PBE0-D3(BJ)//ωB97X-D3(BJ) predicts that the gas-phase dissociative electron attachment e⁻ + TiCl(OMe) → Ti(OMe)⁻ + Cl (remark: not checked against measurements) has an E_th (thermochemical, 0 K) of 4.60 eV. r2SCAN+rVV10 predicts that the band of the O-H stretch of hydrogen-bonded OH bonded to two Al and Mo (the lower in wavenumber of 2 such; one mode per cell) at the reacting site after the step O-H* + MoOCl4 → O-MoOCl3* + HCl on hydroxylated (0001) surface of α-Al2O3 at a bridging OH coverage of 15.3 nm⁻² (1.4 nm² supercell) (remark: such values missed their lab check in r2SCAN+rVV10; the product may have lower forms; rough for a hydrogen-bonded group) has an anharmonic frequency (Morse estimate) of 3218 1/cm. scalar-relativistic r2SCAN predicts that a two-atom system of uncharged N and Cu in free space (lowest-energy electronic state found) has an energy spacing of the two most stable electronic configurations identified at an interatomic distance of 1 Å of 0.16 eV, an energy spacing of the two most stable electronic configurations identified at an interatomic distance of 1.1 Å of 0.45 eV and an energy spacing of the two most stable electronic configurations identified at an interatomic distance of 1.2 Å of 0.74 eV. transition-state theory on optB88-vdW//r2SCAN+rVV10 gives the reaction NH2* + MeSO3H → O3SMe* + NH3 (MeSO3H = methanesulfonic acid) on amorphous Si3N4 with surface densities of 4.3 NH2 and 4.3 NH per nm² (A = 1.16 nm², P = 10 Pa) (remark: not checked against measurements; its edge-sharing tetrahedra may be unusually reactive; one patch of a glass that a learned potential made; the slab has a lower form) an Arrhenius activation energy for desorption of the gaseous product at 250 °C of 0.27 eV and a log10[k_des(product) (s⁻¹)] at 250 °C of 12.0. r2SCAN+rVV10 predicts that the band of the bend of OH bonded to Si (mixed with the Si-O stretch of OH bonded to Si; 2 modes per cell) at the reacting site before the step O-HfCl3* + NH3 → O-HfCl2(NH2)* + HCl (earlier: HfCl4 binds at O-H and loses Cl as HCl) on alpha-cristobalite SiO2 (101) surface carrying 4.9 × 10¹⁴ single silanols/cm² (1.6 nm² supercell) (remark: not checked against measurements) has an IR intensity per cell with the field normal to the surface of 93 km/mol. ωB97M-V//ωB97X-D3(BJ) gives gaseous Sc(OH) (name: hydroxoscandium) (remark: not checked against measurements; unsure, as CCSD(T) disagrees; spin-contaminated; not a one-electron transition, so may not be a spectrum's first strong band) a vertical ionisation energy (VIE) of 6.15 eV. CCSD(T)//ωB97X-D3(BJ) gives the gas-phase ion-pair formation e⁻ + SiMeEt → SiEt⁺ + CH3⁻ + e⁻ (remark: not checked against measurements) an E_th (thermochemical, 0 K) of 9.92 eV. HSE06 on r2SCAN geometries gives an O atom (bonded to 1 In and 2 Ga at 1.85 to 2.11 Å) (the higher in coupling of 2 such) in a-InGaO (In:Ga = 1:5) (pristine, quenched model 2) (remark: such values missed their lab check; a learned potential made the glass) a ¹⁷O quadrupole coupling constant (C_Q) of 5.38 MHz. LC-ωPBE-D3(BJ)/SMD//B3LYP-D4 gives the reaction HF + SiH2(OH)(SnH3) → SiH2F(OH) + SnH4 in aqueous solution (un-ionized molecules at 1 M in pure water, without explicit solvation) (remark: checked against only a few measurements; the continuum hydrates HF too weakly) a free energy of reaction ΔG_r (T = 25 °C) of -121.6 kJ/mol. RPBE//r2SCAN+rVV10 gives the reaction SiH4(g) → SiH3* + H* (dissociative adsorption) at neighbouring atoms of two dimers in one row (bare Si and bare Si) on clean silicon (001) surface with a 2×1 reconstruction (surface cell area 2.36 nm²) (remark: not checked against measurements) an adsorption energy prior to reaction, negative for binding of 0.16 eV. LAK gives trigonal Cu-Al compound Cu2Al3 (P-3m1, trigonal) (remark: not checked against measurements) a specific Sharvin conductance, (0001) plane of 0.540 ×10¹⁵ S/m², a specific Sharvin conductance, (10-10) plane of 0.560 ×10¹⁵ S/m², a specific Sharvin conductance, (11-20) plane of 0.550 ×10¹⁵ S/m², a specific Sharvin conductance, (10-11) plane of 0.553 ×10¹⁵ S/m² and a ⟨G/A⟩ in the ballistic limit, averaged over all plane normals of 0.535 ×10¹⁵ S/m². r2SCAN+rVV10 gives a substrate-free HfO2 film with a thickness of 8 cation layers, cut parallel to the (011) plane of the polar Pca21 crystal (polar axis along c, 1 O per surface replaced by 2 Cl each, per 37 Å² cell) (remark: not checked against measurements; it may have no barrier to the lower form; only metastable) an E_vac(P+ face) − E_vac(P− face) of -1.38 eV. r2SCAN+rVV10 gives a shorted FeCAP made of (001)-oriented Pca21 Hf0.5Zr0.5O2 and (111)-oriented, titanium-terminated TiN electrodes (8 cation planes thick, ordered alloy, rock-salt TiN strained to fit the film, abrupt single-domain model, polarization counted from cubic fluorite, with 1/2 N added for each outermost cation at its top interface) (remark: not checked against measurements; a band edge is near the Fermi level in r2SCAN+rVV10, so carriers may spill into the film; such voltages were far off in lab checks, mostly with the wrong sign) a built-in potential V_bi (n-type Schottky barrier at the top electrode minus that at the bottom, at D = 0) of 0.07 V. ωB97X-D3(BJ) predicts that gaseous MoBr(CO)4 (name: bromotetracarbonylmolybdenum) has a Hirshfeld charge q(Mo) of 0.34 e, a Hirshfeld charge q(Br) of -0.25 e, an algebraically smallest Hirshfeld charge of an individual carbon monoxide ligand of -0.06 e, a highest net charge on an individual carbonyl ligand from Hirshfeld population analysis of 0.03 e, a Hirshfeld spin on Mo of 0.59 and a Hirshfeld spin on Br of 0.08. DFT (r2SCAN) predicts that polar orthorhombic (Pca21) HfO2 with In on 3.12% of the cation sites and Ta on 3.12% of the cation sites (stress-free, one quasi-random Hf30InTaO64 cell) has a one third of the trace of the static dielectric tensor at fixed strain of 21.9, a long-axis (a) static dielectric constant, strain-clamped of 19.4, a static dielectric constant along b at fixed strain of 24.0 and a static k value along the polar c axis at fixed strain of 22.3. HSE06 on r2SCAN+rVV10 geometries gives anatase TiO2 with 2 Al for Ti and 1 O vacancy in 16 formula units (one quasi-random cell, stress-free, space group P1) (remark: not checked against measurements) a calculated bandgap energy of 3.96 eV.